formula & system & theory & remark & result \\
\hline
(H$_{2}$)_i in amorphous In–Ga–Zn–O (In:Ga:Zn = 3:2:1) & mean over sites beside voids & HISS & a learned potential made the glass; not checked against measurements & lowest single-hop barrier (charge 0, H2 moves to another place) 0.91 eV \\
H_i in a-In-Sc-O (In:Sc = 5:1) & mean over sites & HSE06 (relaxed in HSE06) & a learned potential made the glass; not checked against measurements & lowest single-hop barrier (charge +1, the proton moves to another O) 0.64 eV \\
interstitial N$_{2}$ in amorphous Ga-Zn-O (Ga:Zn = 1:2) & mean over sites beside voids & r²SCAN & a learned potential made the glass; not checked against measurements; a lower hop is often missed; one hop doesn't show how mobile it is & lowest single-hop barrier (charge 0, N2 moves to another place) 1.51 eV \\
Cl at an interstitial site in amorphous In-Ga-Zn oxide (In:Ga:Zn = 4:2:3 at. ratio) & mean over sites & r²SCAN & a learned potential made the glass; not checked against measurements; a lower hop is often missed; one hop doesn't show how mobile it is & lowest single-hop barrier (charge -1, Cl moves to another place) 1.12 eV \\
interstitial Cl in amorphous InGaZnO4 of low density (5.53 g/cm³) & mean over sites & DD-PBE0 & a learned potential made the glass; not checked against measurements; a lower hop is often missed; one hop doesn't show how mobile it is & lowest single-hop barrier (charge -1, Cl moves to another place) 1.02 eV \\
single H trapped at an O vacancy in amorphous In–Sn–O with an In:Sn cation ratio of 9:1 & mean over sites & HISS & a learned potential made the glass; not checked against measurements; in r2SCAN it would probably ionise first at most sites & lowest single-hop barrier (charge +1, from H on metal to a hydroxyl) 1.61 eV; lowest single-hop barrier (charge +1, H moves among the metals) 1.50 eV \\
H_i in a-In-W-O (In:W = 5:1) & mean over 3 sites with 3 In around the site & HSE06 & a learned potential made the glass; not checked against measurements; in r2SCAN it would probably ionise first at some sites & lowest single-hop barrier (charge -1, H moves among the metals) 0.68 eV \\
Cl at an interstitial site in amorphous In-Ga-Zn oxide (In:Ga:Zn = 2:3:1 at. ratio) & mean over sites & r²SCAN & a learned potential made the glass; not checked against measurements; a lower hop is often missed; one hop doesn't show how mobile it is & lowest single-hop barrier (charge -1, Cl moves to another place) 1.13 eV \\
O vacancy in amorphous In–Y–O with a cation ratio In:Y of 5:1 & mean over sites & DD-PBE0 & a learned potential made the glass; not checked against measurements; only 6 of 12 sites gave a value; in r2SCAN it would probably ionise first at most sites; a larger cell would probably lower r2SCAN's barrier at most sites & lowest single-hop barrier (charge 0, the vacancy moves) 1.28 eV \\
O vacancy in amorphous Sn–Zn–O with a cation ratio Sn:Zn of 1:1 & mean over 4 sites with 1 Sn + 2 Zn around the O site & HSE06 & a learned potential made the glass; not checked against measurements & lowest single-hop barrier (charge +2, the vacancy moves) 0.53 eV \\
O vacancy in amorphous In–Ti–O with a cation ratio In:Ti of 5:1 & mean over 4 sites with 4 In around the O site & HSE06 & a learned potential made the glass; not checked against measurements & lowest single-hop barrier (charge +2, the vacancy moves) 0.54 eV \\
F on O's site in amorphous In-Ga-Zn oxide (In:Ga:Zn = 1:1:4) & mean over sites & HSE06 & a learned potential made the glass; not checked against measurements; a lower hop is often missed; one hop doesn't show how mobile it is & lowest single-hop barrier (charge +1, F moves to another place) 1.49 eV \\
an O vacancy in amorphous In-Sn-Zn oxide (In:Sn:Zn = 1:1:1) & mean over 5 sites with 1 In + 2 Sn around the O site & HSE06 & a learned potential made the glass; not checked against measurements & lowest single-hop barrier (charge +2, the vacancy moves) 0.47 eV \\
Cl_i in a-In-Ga-O (In:Ga = 1:5) & mean over sites & DD-PBE0 & a learned potential made the glass; not checked against measurements; a lower hop is often missed; one hop doesn't show how mobile it is & lowest single-hop barrier (charge -1, Cl moves to another place) 1.29 eV \\
O-vacancy–H complex, i.e. one H sitting in V_O, in a-In$_{2}$O$_{3}$ (150 atoms per supercell) & mean over sites & HSE06 & a learned potential made the glass; not checked against measurements; in r2SCAN it would probably ionise first at most sites & lowest single-hop barrier (charge +1, H moves among the metals) 1.36 eV \\
Cl_i in a-In-Ga-O (In:Ga = 2:1) & mean over sites & r²SCAN & a learned potential made the glass; not checked against measurements; a lower hop is often missed; one hop doesn't show how mobile it is; the sites that gave a value needn't be typical & lowest single-hop barrier (charge -1, Cl moves to another place) 1.33 eV \\